Simulation summary

Co₂Ga₃ in P3̄m1, no. 164 by SevenNet-0 (machine-learned potential) => volume per atom 13.7 Å^3/atom
Ta₂V₃N₅ in P6̄m2, no. 187 by SevenNet-l3i5 (machine-learned potential) => volume per atom 9.8 Å^3/atom